First-principles data

* Ca₂Y₂CAs₂ (P6̄m2), neutral hydrogen at an interstitial site (Hᵢ), supercell size: 28 atoms, reference: pure elements: PET-MAD-S 1.6 (machine-learned potential) defect formation energy -0.92 eV
* Al₃PAs₂ (P3m1), neutral vacant aluminum site (VAl) (next to 3 As and 1 P), supercell size: 24 atoms, reference: pure elements: r2SCAN+D3(BJ) (remark: doubtful: it includes the strain energy of another functional's geometry) defect formation energy 4.65 eV
* Ni (I4/mmm), neutral boron at an interstitial site (Bᵢ), +1.5% biaxial (001) strain, 27-atom supercell, elemental reference states: SevenNet-l3i5 (machine-learned potential) defect formation energy -0.41 eV
* BaTiO3 (Pm), neutral O vacancy (next to 1 Ti), 30-atom cell, from the pure elements: DFT-PBEsol defect formation energy 5.21 eV
* InAl₂N₃ (Cmc2₁), neutral indium antisite on the aluminum site (InAl) (site 1 of 2), supercell size: 24 atoms, reference: pure elements: DFT (r2SCAN) defect formation energy 3.52 eV
* CsB₃C₅ (Amm2), neutral cesium self-interstitial (Csᵢ), supercell size: 36 atoms, reference: pure elements: DFT-PBEsol defect formation energy -1.24 eV
* In₅NP₂As₂ (Cm), neutral vacant indium site (VIn) (site 5 of 5), supercell size: 30 atoms, reference: pure elements: PET-OMat-S+D3(BJ) (machine-learned potential) defect formation energy 3.40 eV
* Nb2CSn MAX phase (P63/mmc), neutral Nb vacancy, 32-atom cell, from the pure elements: DFT (r2SCAN) (remark: doubtful: it includes the strain energy of another functional's geometry) defect formation energy 2.58 eV
* VTa2NbO8 (Cmm2), neutral Nb-on-Ta antisite (site 1 of 2), 24-atom cell, from the pure elements: DFT-PBE defect formation energy 0.46 eV
* Cd₂SSe (R3̄m), neutral cadmium self-interstitial (Cdᵢ), supercell size: 28 atoms, reference: pure elements: PBE+D3 (remark: doubtful: it includes the strain energy of another functional's geometry) defect formation energy 2.19 eV
* In₄GaP₄As (Cm), neutral arsenic antisite on the phosphorus site (AsP) (site 3 of 4), supercell size: 30 atoms, reference: pure elements: LAK (remark: doubtful: it includes the strain energy of another functional's geometry) defect formation energy -0.06 eV
* CaCuO₂ (P4/mmm), neutral vacant calcium site (VCa), supercell size: 32 atoms, reference: pure elements: DFT (r2SCAN) defect formation energy 7.44 eV
* NbWSe₄ (Pmmn), neutral lithium at an interstitial site (Liᵢ), supercell size: 24 atoms, reference: pure elements: DFT (LDA) (remark: doubtful: it includes the strain energy of another functional's geometry) defect formation energy -1.82 eV
* Sc₄COCl₄, neutral carbon antisite on the chlorine site (CCl) (site 1 of 2) in a sheet, supercell size: 20 atoms, reference: pure elements: DFT (r2SCAN) (remark: doubtful: it includes the strain energy of another functional's geometry) defect formation energy 5.10 eV
* TaWMoP₃ (Amm2), neutral tungsten antisite on the tantalum site (WTa), supercell size: 30 atoms, reference: pure elements: DFT-PBEsol defect formation energy 1.04 eV
* PtCu₅ (Cmmm), neutral platinum antisite on the copper site (PtCu) (site 3 of 3), 36-atom simulation cell, Pt-rich chemical potentials: DFT (r2SCAN) defect formation energy -0.34 eV
* Sc₂GaAlO₆ (R3), neutral scandium antisite on the gallium site (ScGa), supercell size: 40 atoms, reference: pure elements: LAK (remark: doubtful: it includes the strain energy of another functional's geometry) defect formation energy -4.12 eV
* AlF3 (Pm-3m), neutral F vacancy, 32-atom cell, Al-rich: DFT-PBE defect formation energy 2.03 eV
* Si₁₃C₃ (Pm), neutral copper at an interstitial site (Cuᵢ), 32-atom simulation cell, Si-rich chemical potentials: DFT (LDA) (remark: doubtful: it includes the strain energy of another functional's geometry) defect formation energy 0.31 eV
* InGa₅P₅Sb (P3m1), neutral phosphorus antisite on the gallium site (PGa) (site 4 of 5), supercell size: 36 atoms, reference: pure elements: PBEsol+D3 (remark: doubtful: it includes the strain energy of another functional's geometry) defect formation energy 2.33 eV
* GeSi₃ (Pmm2), neutral silicon self-interstitial (Siᵢ), Si-rich limit, 32-atom supercell under +1% (100) biaxial strain ({110} of the parent cubic lattice): DFT-PBEsol defect formation energy 3.30 eV
* WC-type NbN, neutral oxygen at an interstitial site (Oᵢ), 36-atom simulation cell, Nb-rich chemical potentials: DFT-PBE defect formation energy 0.51 eV
* Ti₈Si₇Ge (P2/m), neutral vacant titanium site (VTi) (site 2 of 4), supercell size: 32 atoms, reference: pure elements: PET-OMat-S (machine-learned potential) defect formation energy 1.60 eV
* Ge₃SSeTe (Cm), neutral selenium antisite on the tellurium site (SeTe), supercell size: 24 atoms, reference: pure elements: DFT-PBEsol defect formation energy -0.30 eV
* Ge3Si3N8 (P-6), neutral Si-on-N antisite (next to 3 Si), 28-atom cell, from the pure elements: MS2 (remark: doubtful: it includes the strain energy of another functional's geometry) defect formation energy 7.71 eV
* normal spinel Mg₂TiO₄, neutral magnesium antisite on the titanium site (MgTi), supercell size: 28 atoms, reference: pure elements: DFT (r2SCAN) (remark: doubtful: it includes the strain energy of another functional's geometry) defect formation energy 7.36 eV
* ZnSnAs₂ (P3m1), neutral zinc self-interstitial (Znᵢ), supercell size: 36 atoms, reference: pure elements: DFT (LDA) (remark: doubtful: it includes the strain energy of another functional's geometry) defect formation energy 0.67 eV
* TlTi₅Se₈ (C2/m), neutral vacant titanium site (VTi) (site 3 of 3), supercell size: 28 atoms, reference: pure elements: DFT-PBE defect formation energy 2.18 eV
* WMoS₂Te₂ (P3m1), neutral vacant molybdenum site (VMo), supercell size: 24 atoms, reference: pure elements: optB88-vdW (remark: doubtful: it includes the strain energy of another functional's geometry) defect formation energy 3.50 eV
* MgZnF₄ (Cmmm), neutral hydrogen at an interstitial site (Hᵢ), biaxial ε∥ = -2% on (001) ≡ {001}_tet, 24 atoms/cell, μi from the pure elements: LAK (remark: doubtful: it includes the strain energy of another functional's geometry) defect formation energy 2.96 eV
* TiVO₄ (P1), neutral vacant vanadium site (Va_V), supercell size: 36 atoms, reference: pure elements: revPBE (remark: doubtful: it includes the strain energy of another functional's geometry) defect formation energy 4.64 eV
* Mo₂STe₃ (P3m1), neutral vacant tellurium site (VTe) (site 1 of 3), supercell size: 24 atoms, reference: pure elements: DFT (LDA) (remark: doubtful: it includes the strain energy of another functional's geometry) defect formation energy 3.05 eV